Calculated properties

MACE-MPA-0 (machine-learned potential) predicts that Y2CuZnAs2O2 (space group P-4m2) (+1.6% biaxial strain in the (110) plane) (remark: without LO-TO splitting) has a highest Γ-point phonon frequency of 479 cm⁻¹.
r2SCAN meta-GGA predicts that Rb2AgRhF6 (space group No. 225) has a computed band gap E_g of 2.02 eV.
PET-OMAD-S (machine-learned potential) predicts that GaAlNSb (space group No. 160) has a V/N of 17.6 Å^3/atom.
DFT-LDA predicts that KAuO (space group No. 139) (remark: doubtful: it includes the strain energy of another functional's geometry) has an E_form of -1.00 eV/atom.
DFT (PBEsol) gives MgInAlTe4 (space group No. 82) a static relative permittivity of 11.1.
GFN1-xTB (tight binding) predicts that ordered Ge0.6Si0.4 (space group No. 166) has a frequency of the lowest Γ-point optical mode (negative values denote imaginary frequencies) of 43.51 cm⁻¹.
HSE06 hybrid DFT predicts that Ga4P2AsSb (space group P3m1) has a computed minimum direct band gap of 0.325 eV and a harmonic mean of the directional hole effective masses of 0.194 mₑ.
PET-OMat-S (machine-learned potential) gives Zr2AgAs4 (space group No. 115) a bulk modulus of 91 GPa.
HSE06 hybrid DFT predicts that HfTiN2O (space group No. 107) (ε_biax = +1.6% in the (110) plane, all other strains zero) has a computed minimum direct band gap of 2.455 eV.
r2SCAN+rVV10 gives ordered Hf0.5Ti2.5Fe2Ni (space group No. 139) a N(E) within ~0.4 eV of E_F of 0.836 states/eV per atom and a Hf3Fe2Ni–Ti3Fe2Ni mixing energy (P4/mmm endmembers as reference) of 22.73 meV per atom.
r2SCAN meta-GGA gives Hf2Zr2TiCrN6 (space group No. 5) (remark: not the ground state) an average distance from Ti to its 6 nearest neighbors of 2.235 angstrom and an average distance from Cr to its 6 nearest neighbors of 2.164 angstrom.
DFT-LDA predicts that ordered ZnTe0.5S0.5 (space group No. 1) (remark: doubtful: it includes the strain energy of another functional's geometry) has a ZnTe–ZnS mixing energy (R-3m endmembers as reference) of 18.18 meV per atom.
r2SCAN meta-GGA predicts that MgCdO2 (space group R3m) (+2.4% biaxial strain in the (0001) plane) has a strain perpendicular to the (0001) plane of -1.786 %.
r2SCAN+D3(BJ) predicts that Sn2S3Se (space group P-1) has a distance from selenium to the furthest atom in its first coordination sphere of 2.685 angstrom.
DFT-LDA predicts that CsK2OI (space group No. 123) (remark: doubtful: it includes the strain energy of another functional's geometry) has a K3OI–Cs3OI mixing energy (Pm-3m endmembers as reference) of 24.21 meV per atom.
MS-PBEl gives full-Heusler TiFe2Ge (space group No. 225) a V/N of 11.9 Å^3/atom.
r2SCAN meta-GGA gives ordered Mg0.2Zn0.8Se0.2Te0.8 (space group No. 160) (under 4 GPa pressure) a computed minimum direct band gap of 1.362 eV.
HSE06 hybrid DFT gives ZrSi2C3 (space group No. 119) a computed band gap E_g of 1.07 eV.
MACE-MPA-0 (machine-learned potential) predicts that InBPSb (space group R3m) (remark: without LO-TO splitting) has a highest Γ-point phonon frequency of 522 cm⁻¹.
DD-RSH-CAM gives Se2S (space group No. 5) a computed minimum direct band gap of 3.250 eV.
DFT (PBEsol) predicts that Ru2Pt3Ag (space group No. 123) has a bulk modulus of 255 GPa.
rVV10 gives CuF3 (copper(III) fluoride) (space group No. 12) (under biaxial strain of -0.8% in the (001) plane) a V/N of 12.4 Å^3/atom.
r2SCAN meta-GGA predicts that ordered In0.5Ga0.5As0.25Sb0.75 (space group No. 25) (under biaxial strain of +1% in the (100) plane) has a frequency of the lowest Γ-point optical mode (negative values denote imaginary frequencies) of 41.86 cm⁻¹.
PBEsol+D3(BJ) gives CdZn5S4Se2 (space group No. 156) an E_form of -0.74 eV/atom.
DFT (PBEsol) gives Sc3As2S (space group No. 71) (under 15 GPa pressure) (remark: without LO-TO splitting) a highest Γ-point phonon frequency of 369 cm⁻¹.
r2SCAN+D3(BJ) predicts that ZrSn2S2Se4 (space group No. 156) (uniaxial [0001] strain of -2.4%) has an a of 3.773 angstrom, a unit-cell edge length c of 17.89 angstrom, a density of 5.337 g/cm³, a mean nearest-neighbor separation of 2.646 angstrom, a distance from sulfur to the closest atom in its first coordination shell of 2.569 angstrom and a distance from sulfur to the furthest atom in its first coordination sphere of 2.604 angstrom.
GFN1-xTB (tight binding) gives hexagonal close-packed titanium (shear strain of +3% between the [11-20] and [1-100] directions) (remark: without LO-TO splitting) a highest Γ-point phonon frequency of 303 cm⁻¹.
PET-OMat-S (machine-learned potential) predicts that Y3Ni2Au (space group No. 123) has a Voigt–Reuss–Hill shear modulus of 32.76 GPa, a modulus of elasticity (Hill average) of 87.03 GPa, an elastic stiffness coefficient c11 of 128.0 GPa, an elastic stiffness coefficient c12 of 61.51 GPa, an elastic stiffness coefficient c13 of 61.84 GPa and an elastic stiffness coefficient c33 of 135.0 GPa.
r2SCAN+D3(BJ)-ATM gives ZnC4H4O4 (space group No. 5) a computed band gap E_g of 5.53 eV.
r2SCAN+rVV10 gives ordered Cd0.25Zn0.75Se0.75Te0.25 (space group No. 8) (remark: doubtful: it includes the strain energy of another functional's geometry) an E_form of -0.67 eV/atom.
DFT-LDA gives W2Mo2Se5Te3 (space group P3m1) a conduction-band effective mass of 0.75 mₑ.
HSE06 hybrid DFT predicts that Ag3InCu2Sn2 (space group No. 38) (remark: doubtful: it relaxed to a cell whose proportions differ from the given one's by over 8%) has a V/N of 18.8 Å^3/atom.